| Formula | System | Method | Remark | net growth per cycle (GPC) of Nb at 400 °C [atoms/nm²] | net growth per cycle (GPC) of Si at 400 °C [atoms/nm²] |
|---|---|---|---|---|---|
| Nb(N(CH3)2)5/purge/SiH4/purge/H2/purge thermal ALD process for NbSi2 on NbSi2(10-12) (Si termination) | doses: 10 Pa for 2 s then 100 Pa for 10 s then 100 Pa for 10 s, with 5 s purges | a mean-field microkinetic model on optB88-vdW//rev-vdW-DF2 (worse than guessing on published processes) | this model missed its lab check; growth from the precursor alone may be false; the model has no sink for the precursor's carbon, so any that stays limits growth; saturation is unsure, as dense layers rebuild the surface; self-limited growth, with solid SiC favoured; the precursor alone deposits more if its residues can form a compound | 0.25 | 0.49 |